First-principles data

When the reaction W(CH3)4* → W(CH3)3* + CH3* on Si-terminated tetragonal WSi2(112) is calculated with optB88-vdW//rev-vdW-DF2 (remark: the same calculation in rev-vdW-DF2 missed its lab check; no saddle, as the path falls straight to the products), the forward barrier on the proposed reaction coordinate, measured from the adsorbed reactant is 0.00 eV.
We ran r²SCAN+rVV10//rev-vdW-DF2 on the reaction HCO* → CO* + H* on Ru(0001) (remark: the same calculation in rev-vdW-DF2 missed its lab check; no saddle, as the path falls straight to the products; the top lies below the separated reactants or products) and found that its forward barrier on the proposed reaction coordinate, measured from the adsorbed reactant is -0.02 eV.
When the reaction MoF5* → MoF4* + F* on Mo(111) is calculated with optB88-vdW//rev-vdW-DF2 (remark: the same calculation in rev-vdW-DF2 missed its lab check; it probably has a faster way to split; no saddle, as the path falls straight to the products; a reactant or product has no intact minimum; further bonds break past the saddle), the forward barrier on the proposed reaction coordinate, measured from the adsorbed reactant is 0.12 eV and the apparent barrier along the proposed path, referenced to the gas-phase reactant is -4.88 eV.
We ran rev-vdW-DF2 on AlH(CH3)2Cl(ads) → AlH(CH3)2(ads) + Cl(ads) on Al3Sc(111) with mixed Al/Sc termination (remark: this method missed its lab check; no saddle, as the path falls straight to the products) and found that its forward barrier on the proposed reaction coordinate, measured from the adsorbed reactant is 0.12 eV.